According to r2SCAN+rVV10, a shorted capacitor of tetragonal (P4mm) BaTiO3 (001) on SrO-ended SrRuO3(001) and under TiN(001) (17 cation planes thick, ending in TiO2, cubic perovskite SrRuO3 and rock-salt TiN strained to fit the film, abrupt single-domain model, polarized away from the top interface, reached by spontaneous reversal from the opposite polarity) (remark: not checked against measurements; the top electrode is strained by up to 6.1%; sensitive to spin; carriers spilled into the film in r2SCAN+rVV10, so barriers and fields reflect a pinned band edge, not the interface) has an electric displacement field in the film's middle of 35.5 μC/cm².
At the r2SCAN+rVV10 level, a shorted ferroelectric capacitor of (001)-oriented ZrO2 (space group Pca2_1) with NiO2-terminated LaNiO3(001) electrodes (film thickness 8 cation planes, cubic perovskite LaNiO3 matched to the film, single-domain model with abrupt interfaces, polarization counted from cubic fluorite) (remark: not checked against measurements; the electrode is strained by up to 5.7%; an electrode reconstructed; sensitive to spin; carriers spilled into the film in r2SCAN+rVV10, so barriers and fields reflect a pinned band edge, not the interface) shows an electric displacement field in the film's middle of 50.9 μC/cm².